Simulation summary

1. chalcopyrite CuInTe₂, negative charge carriers (e⁻): HSE06+SOC thermopower S with 1e+18 carriers/cm³ at 900 K -384 μV/K, thermopower S with 1e+19 carriers/cm³ at 900 K -226 μV/K, thermopower S with 1e+20 carriers/cm³ at 900 K -162 μV/K
2. Zn₂Ta₂O₇ (space group C2/m, monoclinic), negative charge carriers (e⁻): HSE06+SOC thermopower S with 1e+18 carriers/cm³ at 900 K -688 μV/K, thermopower S with 1e+19 carriers/cm³ at 900 K -490 μV/K, thermopower S with 1e+20 carriers/cm³ at 900 K -294 μV/K, thermopower S with 1e+21 carriers/cm³ at 900 K -120 μV/K